Calculated properties

Within optPBE-vdW, TaW3Se8 (space group Pmm2) is found to have an average DOS within approximately ±0.4 eV of the Fermi level of 0.317 states/eV per atom.